First-principles data

Compound	Symmetry	System	Functional	Surface energy of the most stable (101) termination [J/m2]	WF of the (101) termination with the lowest surface energy [eV]
Zr4BN	Imma	face: (1 0 1)	GGA-PBEsol	1.89	4.27
h-ScRuSi	-	face: (1 0 1)	GGA-PBEsol	2.00	2.83